First-principles data

Within DFT (r2SCAN), Sn3Ge2 (I-4m2) is found to have an a of 4.399 Å and a lattice parameter c of 31.10 Å.